Simulation summary

amorphous InGaZnO4 of low density (5.53 g/cm³), mean spectrum of 8 random O atoms, defect-free, quenched sample 5, 1 eV broadening, energy scale calibrated to ZnO's measured peak by LAK with a full core hole on r2SCAN geometries (remark: not checked against measurements; a learned potential made the glass) -> peak cross-section of the O K-edge absorption (the only peak) 1.01 Mb